First-principles data

PBEsol gives Sr3BrCl5 (Amm2) (remark: without LO-TO splitting) a top optical phonon of 216 cm-1.
PBEsol predicts that ordered In0.5Ga0.25Al0.25As (P3m1) (remark: without LO-TO splitting) has a top optical phonon of 348 cm-1.
r²SCAN gives Pd7Cu (Fm-3m) (remark: without LO-TO splitting) a top optical phonon of 240 cm-1.
r²SCAN+D3(BJ)-ATM gives CaTiF6 (Fm-3m) (remark: without LO-TO splitting) a top optical phonon of 659 cm-1.
PET-MAD-S 1.6 (machine-learned potential) predicts that Mg2PtAg (Cmmm) (remark: without LO-TO splitting) has a top optical phonon of 285 cm-1.
HSE06 predicts that YScPd2 (Fm-3m) (remark: without LO-TO splitting) has a top optical phonon of 208 cm-1.
PET-MAD-S 1.6 (machine-learned potential) predicts that Ti4N3 (I4/mmm) (remark: without LO-TO splitting) has a top optical phonon of 629 cm-1.
HSE06 predicts that CaMgLi (I4mm) (remark: without LO-TO splitting) has a top optical phonon of 287 cm-1.